Simulation summary

Task: estimate the dielectric-dependent range-separated hybrid r²SCAN result for Cr_W defect in a free-standing 2H-WS₂ monolayer (remark: a charge is only barely stable).
Answer: stable defect charge q (EF = midgap) 0.00 e, q_max (stable charge states) 1 e and lowest stable charge state -1 e

Task: estimate the a collision-limit estimate on PBE0-D3(BJ) result for the gas-phase reaction SiMe4 → SiMe3 + Me (remark: not checked against measurements).
Answer: maximum possible log10 k∞ at 200 °C, k∞ in s⁻¹ -21.9, maximum possible log10 k∞ at 300 °C, k∞ in s⁻¹ -14.8 and maximum possible log10 k∞ at 400 °C, k∞ in s⁻¹ -9.8

Q: What does optB88-vdW//r²SCAN+rVV10 give for the reaction Hf(NMe2)4 → Hf(NMe2)3* + NMe2* (Hf(NMe2)4 = tetrakis(dimethylamido)hafnium) at a full inhibitor layer of butyl(dimethylamino)dimethylsilane (bound by SiMe2(nBu)(NMe2) → SiC8H20N* + ½ H2; 2.0 per nm²), less one molecule per cell, on bare tungsten(110) (1.48 nm² cell) (remark: not checked against measurements)?
A: The reaction energy with the products still adsorbed, referenced to the separated reactants is -1.51 eV.

Q: What does r2SCAN meta-GGA give for (111) cleavage through a layer of substitutional Te on Cu sites in cubic copper (Fm3̄m) (4.52 Te per nm² or 1 per 4 primitive cells of the plane, neutral cell, cut between atomic planes 2.06 Å apart) (remark: this method missed its lab check)?
A: The change in relaxed ideal work of fracture per Te atom (energy at the new surface minus that in the bulk, negative if embrittling) is -2.93 eV and the change in relaxed work of separation ΔW_sep/W_sep,0 relative to the pure crystal is -67.5 %.

Q: What does B2GP-PLYP-D3(BJ)//ωB97X-D3(BJ) give for the gas-phase dissociation Rh(MeCp)(C2H4) → Rh(C2H4) + MeCp (remark: not checked against measurements)?
A: The bond dissociation energy (BDE) at 0 K is 3.54 eV.

Q: What does r²SCAN+rVV10 give for a 5-atom Ru cluster on monolayer 1T-HfS2 (unreacted with the surface) (remark: this method missed its lab check; a larger cell may hold a lower, longer shape; rests on an intact structure that is metastable against reacting with the surface)?
A: The energy of the heaped or upright form less the flat-lying form is 1.40 eV.

Q: What does rev-vdW-DF2 give for Rh(CH₂CHCH₂)* on the Si-terminated RhSi(011) surface (MnP structure type, axes b < a < c) (remark: this method missed its lab check)?
A: The energy of formation from Rh(s), CH₄(g) and H₂(g) is 2.09 eV.

Task: estimate the HSE06-D3(BJ)//r²SCAN+rVV10 result for the etch step *OH + *OH → *O + H2O(g) (H2O forming from OH and a neighbouring OH; once the site has reacted with 2 HCl) on bare anatase TiO2(101) (1.16 nm² cell) (remark: not checked against measurements; the initial surface may have a lower form).
Answer: activation energy 0.86 eV